- RhTe₆Cl₃ (space group R3̄c, #167): r²SCAN+rVV10 net magnetization 0.00 μ_B/atom
- Ag₂S (space group P2₁2₁2₁, #19): r²SCAN net magnetization 0.00 μ_B/atom
- ArAs₂ (space group P6₃/mmc, #194): r²SCAN+rVV10 net magnetization 0.00 μ_B/atom
- In₆Ba (space group R3̄m, #166): r²SCAN net magnetization 0.00 μ_B/atom
- YCO₃Cl (space group P6̄m2, #187): r²SCAN net magnetization 0.00 μ_B/atom
- AlInCs₂Cl₆ (space group Fm3̄m, #225): r²SCAN+rVV10 net magnetization 0.00 μ_B/atom
- Al₂AcSi₂ (space group P3̄m1, #164): r²SCAN net magnetization 0.00 μ_B/atom
- BaCN₂ (space group I4/mcm, #140): r²SCAN+rVV10 net magnetization 0.00 μ_B/atom